Calculated properties

DFT (PBEsol) gives the (110) surface plane of DyPtSb (F-43m, cubic) (4.6 Å slab) a work function of 3.47 eV.
r2SCAN+SOC predicts that the (110) surface of ZrNb2Mo (P4/mmm) (4.6 Å film) has a work function of 4.27 eV.
HSE06 hybrid DFT gives the (110) surface plane of TiCoAl (Cmcm, orthorhombic) (10.9 Å slab) a work function of 3.46 eV.
DFT (PBEsol) predicts that the (100) surface plane of MgNiSi (P4/nmm, tetragonal) (7.7 Å slab) has a work function of 4.41 eV.
r2SCAN meta-GGA gives a (010) film of Ni3AsS (about 13 Å thick (on the ordered crystal's own axes), with O for the outermost S) a work function of 4.78 eV.
DFT (PBEsol) predicts that the (100) surface of NiAl2 (I4/mmm) (6.0 Å film) has a work function of 4.52 eV.
r2SCAN+SOC predicts that the (110) surface plane of Y3Cu (P4/mmm, tetragonal) (9.8 Å slab) has a work function of 2.87 eV.
vdW-DF-cx predicts that the (010) surface plane of Ru2CoNiGe4 (Cm, monoclinic) (9.3 Å slab) has a work function of 4.72 eV.
vdW-DF2 gives the (010) surface plane of Ca2Cu2Si (C2/c, monoclinic) (11.0 Å slab) a work function of 3.47 eV.
DFT (PBEsol) gives the (110) surface plane of VO2 (vanadium(IV) oxide) (I4/m, tetragonal) (14.1 Å slab) a work function of 5.52 eV. Experimentally, VO2 (P21/c) has a work function of 4.81 eV.
HISS predicts that the (100) surface of TaMo (C2/m) (15.9 Å film) has a work function of 3.89 eV.
HSEsol gives a (10-10) film of Pd2Ga2Al (about 11 Å thick (on the ordered crystal's own axes), with Sn for the outermost Ga) a work function of 4.63 eV.
r2SCAN meta-GGA gives the (010) surface plane of Ta2NbP (Cmcm, orthorhombic) (14.4 Å slab) a work function of 4.43 eV.
HSE06 hybrid DFT gives the (010) surface plane of Ca2Mg3Au2Ga (Cm, monoclinic) (10.9 Å slab) a work function of 3.30 eV.
r2SCAN meta-GGA gives the (110) surface plane of LaIr2Al3 (Cmcm, orthorhombic) (18.5 Å slab) a work function of 3.28 eV.
HSE06 hybrid DFT predicts that a Sc-for-Mo substitution (site 4 of 5) in a sheet of ordered MoSe1.6Te0.4 (20% Sc-doped) has a work function of 5.32 eV.
DFT-LDA predicts that the (10-10) surface plane of Al5Si (P-62m, hexagonal) (16.9 Å slab) has a work function of 4.23 eV.
HSE06 hybrid DFT gives the (110) surface plane of Ta4VMo (P4/mmm, tetragonal) (9.0 Å slab) a work function of 4.87 eV.
HSE06 hybrid DFT predicts that the (11-20) surface plane of Zr2PbC MAX phase (5.1 Å slab) has a work function of 3.18 eV.
r2SCAN+SOC gives the (110) surface plane of SrPt2In2 (C2/m, monoclinic) (12.1 Å slab) a work function of 4.19 eV.
HSE06 hybrid DFT gives the (11-20) surface plane of Ti2SnN (P63/mmc, hexagonal) (6.3 Å slab) a work function of 3.89 eV.
BLYP predicts that the (111) surface plane of Ni2As (Fm-3m, cubic) (6.2 Å slab) has a work function of 4.17 eV.
HSE06 hybrid DFT gives the (100) surface plane of BaMg2Sn2 (P4/nmm, tetragonal) (4.9 Å slab) a work function of 3.19 eV.
r2SCAN meta-GGA gives the (10-10) surface plane of Y2Pd6Sb3 (P-62m, hexagonal) (13.1 Å slab) (remark: doubtful: the cells may differ in a second way, such as a distortion that only some of them made, so their differences needn't come from the stated change) a work function of 3.99 eV.
HSE06 hybrid DFT predicts that the (111) surface plane of L12 Mn3Sb (6.5 Å slab) has a work function of 3.94 eV.
SCAN+rVV10 predicts that the (11-20) surface plane of Be2Hf (P6/mmm, hexagonal) (3.8 Å slab) has a work function of 4.32 eV.
DFT (PBEsol) gives the (100) surface plane of C49 hafnium digermanide (3.8 Å slab) a work function of 4.40 eV.
HISS gives the (110) surface plane of Ti5MoZn4 (P4/mmm, tetragonal) (8.9 Å slab) a work function of 4.44 eV.
DFT (PBEsol) gives the (110) surface of Au4Ag4Sn (I4/mmm) (18.9 Å film) a work function of 4.65 eV.
r2SCAN+SOC predicts that the (110) surface plane of ordered SrMg0.5Zn0.5 (P4/mmm, tetragonal) (11.0 Å slab) has a work function of 2.64 eV.
TASK predicts that the (100) surface plane of Ta2AlO6 (P42/mnm, tetragonal) (4.6 Å slab) (remark: doubtful) has a work function of 3.32 eV.
DFT-LDA predicts that the (0001) surface plane of Cr3N2 (R-3c, rhombohedral) (4.7 Å slab) has a work function of 5.89 eV.